Formula  Symmetry  Theory  Remark  HSE06 limiting barrier height for carriers from InP [eV]
(11-1)-oriented Sr2FeTaO6 surface  C2/m, no. 12  band alignment (HSE06, as a correction to r2SCAN+rVV10)  from the mean of two faces 2.4 eV apart; about 0.5 eV more on a face of like energy  0.23